First-principles data

half-Heusler titanium cobalt antimonide, -1% (111) biaxial strain by DFT (PBEsol) → strain energy 2.978 meV per atom, direction-averaged in-plane stress σ$_{ip}$ (positive for tension) -2.769 GPa
SrTiO$_3$ (strontium titanate) (#99) by DFT (PBE) → electron effective mass 0.57 mₑ [experimental value: SrTiO3 (phase not stated): electron mass = 4.9 m_e (5.3e+20 carriers per cm³, 4.2 K, density-of-states, all ellipsoids, n-type hydrogen-reduced, magnetic susceptibility)]
HfZrO$_4$ (HZO) (#14) by DFT-LDA (remark: doubtful: it includes the strain energy of another functional's geometry) → total energy with respect to the C2/m structure 11.82 meV per atom
cubic perovskite strontium hafnate, pressurized to 3 GPa by SevenNet-0+D3(BJ) (machine-learned potential) → average volume per atom 14 A^3/atom
Fe-Pt-Ni compound FePtNi$_2$ (#187), [1-100] axis strained uniaxially by +2.4% by DFT (PBE) → magnetic moment 1.1 μB per atom
magnesium cobalt tin sulfide MgCo$_2$Sn$_2$S$_2$ (#12), -1.5% (001) biaxial strain by DFT (PBE) → computed bandgap 0.0 eV
GeSiCSn (R3m), +3% shear strain between [1-100] and [11-20] by DFT (PBE) → computed bandgap 0.0 eV
HfSi$_5$C$_4$Ge$_2$ (#25) by DFT (PBE) → mean density of states in a window of roughly ±0.4 eV centred on E$_F$ 0.183 states/eV per atom
BiCl$_3$ (bismuth chloride) (#176) by r2SCAN+D3(BJ) → harmonic average of the effective mass of holes over crystal directions 1.898 mₑ
Hf-Rh compound Hf$_2$Rh (#140) by r2SCAN meta-GGA → mean density of states in a window of roughly ±0.2 eV centred on E$_F$ 1.102 states/eV per atom
hafnium tungsten molybdenum nitride Hf$_2$WMo$_3$N$_6$ (#156), +1.6% strain along [0001], no Poisson relaxation by PET-OMAD-S (machine-learned potential) → strain energy 5.341 meV per atom, σ$_{uniaxial}$ (tensile > 0) 10.04 GPa
ZrGe$_3$O$_8$ (#115) by DFT (PBEsol) → harmonic average of the effective mass of holes over crystal directions 2.946 mₑ
Ge₂SbAlS₅, 2D sheet by HSE06 hybrid DFT → computed minimum direct band gap 1.036 eV
Al-Ta-Ir-Co compound AlTa$_2$IrCo$_8$ (#8) by DFT (PBE) → Al-site bond length averaged over the 12 nearest neighbours 2.569 Å
Ni-Cu-Al compound NiCuAl$_4$ (#123) by MACE-MPA-0 (machine-learned potential) (remark: without LO-TO splitting) → highest Γ-point phonon frequency 361 1/cm
Ge$_2$SnSiO$_8$ (#1), -0.75% (001) biaxial strain by HSE06@PBE → computed bandgap 5.2 eV
calcium strontium tin oxide CaSrSn$_2$O$_6$ (#123) by DFT (PBE) → electron effective mass 0.19 mₑ
tellurium-I, -0.5% (0001) biaxial strain by r2SCAN meta-GGA → harmonic average of the effective mass of holes over crystal directions 0.217 mₑ [experimental value: unstrained Te (P3121): hole mass = 0.19 m_e]
copper silicide Cu$_2$Si (#194), pressurized to 6 GPa by r2SCAN meta-GGA → a-axis length 4.013 Å, c-axis lattice parameter 5.080 Å, crystal density 7.273 g cm⁻³, mean nearest-neighbour (NN) spacing 2.391 Å, average distance from the Cu site to its first coordination shell 2.587 Å
rock-salt calcium sulfide (#225) by DFT (PBEsol) → a-axis length 5.639 Å, crystal density 2.672 g cm⁻³, mean nearest-neighbour (NN) spacing 2.819 Å [experimental value: a = 5.68 Å (cF8), density = 2.58 g/cm³ (oldhamite, specific gravity)]
ScHg2Se3F (P-6m2) by SCAN → mean density of states in a window of roughly ±0.2 eV centred on E$_F$ 0.088 states/eV per atom
magnesium lanthanum tantalum oxide Mg$_2$LaTaO$_6$ (#12) by MACE-MPA-0+D3(BJ) (machine-learned potential) → VRH shear modulus G 45.52 GPa, polycrystalline Young's modulus (Hill) 122.0 GPa, Poisson's ratio (Voigt–Reuss–Hill average) 0.340, longitudinal sound velocity v$_l$ (polycrystalline) 5.746 km s⁻¹, aggregate shear-wave velocity V$_S$ 2.828 km s⁻¹, Debye temperature from elastic wave velocities 396.5 K
Hf2Ag (I4/mmm) by optB86b-vdW → heat of formation -0.1 eV atom⁻¹
Mg$_3$H$_4$O$_5$ (#164), [1-100] axis strained uniaxially by -1% by r2SCAN+D3(BJ) → mean lateral strain ε$_{lat}$ 0.201 %